Computed values

mBJ predicts that InGa2AlO6 [R3] has a calculated widest gap near the Fermi level of 4.630 eV and a calculated gap between filled and empty levels of 4.630 eV.
DFT (LDA) predicts that a Pt2Mo-type VNi2(0 0 1) slab [#71] (15.0 Å film) has a density of states within about 0.2 eV of the Fermi level of 1.033 states/eV per atom.
r2SCAN+D3(BJ) predicts that WMo2ReS8 [#25] has a density of states within about 0.4 eV of the Fermi level of 0.245 states/eV per atom.
PET-MAD-S 1.6 (machine-learned potential) gives a LaVN2F2(1 1 0) slab [#74] (8.0 Å film) a surface energy of 0.69 J/m².
DFT-PBEsol predicts that neutral Si on the N site in willemite-II silicon nitride (28-atom cell) has a net spin moment of the cell of 1 μB and a largest spin moment on one atom of 0.226 μB.
DFT-PBEsol predicts that the (100) surface of Nb2Mo3 [C2/m] (6.5 Å film) has a density of states within about 0.2 eV of the Fermi level of 1.172 states/eV per atom.
DFT-PBEsol predicts that PdPt2Co3O6 [#12] has a volume of 10.1 Å³ per atom.
DFT-PBE predicts that the (010) surface of RuNiSi2 [Pmn21] (10.9 Å film) has a work function of 4.60 eV.
r2SCAN+rVV10 predicts that Sb substituting for Sn (site 1 of 2) in SnGe4 [Cm] (1 in 6) has a calculated gap between filled and empty levels of 0.000 eV.
PBE+D3(BJ) gives HfZrSe2Te2 [#156] a lattice constant a of 3.802 Å and a lattice constant c of 12.71 Å.
PBE+D3(BJ) predicts that a nanosheet of cadmium(II) chloride [#166] (5 layers) has an ionization energy of 7.93 eV.
DFT-PBEsol gives Sc2InGaO6 [#146] a calculated widest gap near the Fermi level of 3.291 eV and a calculated gap between filled and empty levels of 3.291 eV.
DFT-PBEsol gives a slab model of the (0001) surface of iron (about 10 Å thick, with Co for the outermost Fe) (remark: doubtful) a density of states within about 0.2 eV of the Fermi level of 1.065 states/eV per atom, a spin polarisation near the Fermi level of -0.43 % and a largest spin moment on one atom of 1.514 μB.
DFT-r2SCAN predicts that the neutral Bi vacancy (site 1 of 2) in monoclinic barium bismuthate [#12] (30-atom cell) has a density of states within about 0.4 eV of the Fermi level of 0.082 states/eV per atom.
DFT-PBE gives matlockite-type barium hydride chloride a calculated band gap of 3.47 eV.
DFT-PBEsol gives PtPdGeSi [#31] (remark: doubtful: it includes the strain energy of another functional's geometry) a formation energy of -0.59 eV per atom.
DFT-HSE06 gives Ge3SnSi2N8 [#6] a calculated band gap of 3.62 eV.
HSE03 gives a Nb2WVO8(0 1 0) slab [#35] (3.4 Å film) (remark: not the ground state) a magnetic moment of 0.12 μB per atom.
PBE+D3(BJ) predicts that a nanosheet of magnesium bromide has an ionization energy of 7.25 eV.
DFT-PBEsol gives ScGaO3 [#161] a volume of 10.6 Å³ per atom.
DFT-PBE gives the (11-20) surface of CdZnTe2 [R3m] (4.4 Å film) a calculated band gap of 2.53 eV.
rev-vdW-DF2 predicts that a rutile vanadium dioxide(0 0 1) slab (4.3 Å film) has a magnetic moment of 0.11 μB per atom.
PW91 predicts that the (010) surface of IrCuGe2 [Pnnm] (9.8 Å film) has a work function of 4.42 eV.
DFT-PBE gives neutral Ga on the Ti site in GaTiTaO6 [#102] (36-atom cell, from the pure elements) a formation energy of 5.48 eV.
PBEsol+D3(BJ) predicts that gray arsenic (remark: doubtful) has a density of states within about 0.4 eV of the Fermi level of 0.118 states/eV per atom.
PET-OMat-S (machine-learned potential) predicts that Ag substituting for Cu (site 2 of 2) in Ni3Cu3Sn2 [Pmm2] (1 in 12) has a substitution energy of 0.45 eV.
DFT-PBE predicts that a PdNiSi2(0 0 1) slab [#4] (9.3 Å film) has a density of states within about 0.2 eV of the Fermi level of 0.342 states/eV per atom.
rev-vdW-DF2 predicts that an In2AlP2As(11-20) slab [#156] (6.2 Å film) (remark: doubtful: it includes the strain energy of another functional's geometry) has a surface energy of 0.81 J/m².
DFT-PBEsol gives As substituting for Se in Cd2SSe [#160] (under +0.5% of biaxial strain in the (0001) plane ({111} on the underlying cubic axes), 25% As) a lattice constant a of 4.233 Å, a lattice constant c of 20.65 Å, a mean distance from the doped site to its 4 nearest neighbours of 2.581 Å and a change in volume per atom of 0.334 %.
MS2 predicts that the neutral Nb vacancy in TiNb2MoSi8 [#21] (24-atom cell) has a density of states within about 0.4 eV of the Fermi level of 0.332 states/eV per atom.
DFT-PBE predicts that a TiWSi4(1 1 0) slab [#22] (4.1 Å film) has a mean distance to the nearest neighbour of 2.561 Å, a distance between the film's outermost nuclei of 2.354 Å and a shortest distance between two atoms of 2.505 Å.
PET-OMAD-S (machine-learned potential) gives a PtPdSi2(0 1 0) slab [#26] (12.1 Å film) a surface energy of 2.12 J/m².